La₂Pt₃Sn [P6₃/mmc], indium-on-tin substitution (InSn), on 1 of 6 sublattice sites
functional: DFT-HSE06
average DOS within approximately ±0.4 eV of the Fermi level: 0.550 states/eV per atom

LaRhNiSnAs [P4/nmm], neutral B interstitial, 30-atom cell
functional: SOGGA
average DOS within approximately ±0.4 eV of the Fermi level: 0.598 states/eV per atom

A15 trimolybdenum silicide [Pm3̄n], tungsten-on-molybdenum substitution (WMo), on 1 of 24 sublattice sites
functional: DFT-HSE06
average DOS within approximately ±0.4 eV of the Fermi level: 0.388 states/eV per atom

IrRh₂NiAl₄ [R3̄m]
functional: DFT (LDA)
average DOS within approximately ±0.4 eV of the Fermi level: 0.480 states/eV per atom

Pt9Zn2Sn [P4/mmm]
functional: TM
average DOS within approximately ±0.4 eV of the Fermi level: 0.697 states/eV per atom

SrAg₄In₈ [C2/m], neutral indium on the silver site (InAg), 26 atoms per supercell
functional: DFT-r2SCAN
average DOS within approximately ±0.4 eV of the Fermi level: 0.327 states/eV per atom

rhombohedral Bi [R-3m]
functional: HISS
remark: doubtful
average DOS within approximately ±0.4 eV of the Fermi level: 0.089 states/eV per atom

MgZrRhNi [F4̄3m]
functional: SCAN
average DOS within approximately ±0.4 eV of the Fermi level: 0.624 states/eV per atom

Zr₇TiN₈ [P4/mmm], neutral interstitial hydrogen atom (Hᵢ), 32 atoms per supercell
functional: HISS
average DOS within approximately ±0.4 eV of the Fermi level: 0.270 states/eV per atom

NaCl-type indium monotelluride, ruthenium-on-indium substitution (RuIn), on 1 of 16 sublattice sites
functional: DFT-r2SCAN
average DOS within approximately ±0.4 eV of the Fermi level: 0.389 states/eV per atom

Cu2Sn [P4/nmm]
functional: DFT-PBEsol
remark: doubtful
average DOS within approximately ±0.4 eV of the Fermi level: 0.315 states/eV per atom

SrPt₂GaGe [P4/nmm], neutral platinum vacancy defect (VPt) (4-fold site), 30 atoms per supercell
functional: r²SCAN+SOC
average DOS within approximately ±0.4 eV of the Fermi level: 0.498 states/eV per atom